Simulation summary

With r2SCAN meta-GGA, we obtain for Cu2MgO4 [P3m1] a magnetisation of 0.44 T and a spin polarisation at Fermi level of 100 %.
Calculations on Co7Ge3 [C2/m] with r2SCAN meta-GGA yield a magnetisation of 1.01 T and a spin polarisation at Fermi level of -34 %.
With r2SCAN+rVV10, we obtain for Tl2YNpCl8 [P2/m] a magnetisation of 0.12 T.
Calculations on Ba4Sr5 [P63/mcm] with r2SCAN meta-GGA yield a magnetisation of 0.003 T and a spin polarisation at Fermi level of 12 %.
Calculations on Sr8In2Ge [C2/m] with r2SCAN meta-GGA yield a magnetisation of 0.052 T and a spin polarisation at Fermi level of 87 %.
Calculations on Zr3PtAl3Si2 [P-62m] with r2SCAN meta-GGA yield a magnetisation of 0.080 T and a spin polarisation at Fermi level of 0.0 %.
Calculations on Na2CeSbTe4 [P2/m] with r2SCAN+rVV10 yield a magnetisation of 0.045 T.
With r2SCAN meta-GGA, we obtain for Y3Co2In [P4/mmm] a magnetisation of 0.11 T and a spin polarisation at Fermi level of 11 %.
With r2SCAN+U, we obtain for CsW2O6 [I41/amd] a magnetisation of 0.084 T and a spin polarisation at Fermi level of 100 %.
With r2SCAN meta-GGA, we obtain for Nb2V4Co3C3 [C2/c] a magnetisation of 0.18 T and a spin polarisation at Fermi level of -3 %.
Calculations on Ni2PaO6 [C2/m] with r2SCAN+U yield a magnetisation of 0.11 T and a spin polarisation at Fermi level of 100 %.
With r2SCAN meta-GGA, we obtain for Fe5Co3 [P4/mmm] a magnetisation of 2.50 T and a spin polarisation at Fermi level of -24 %.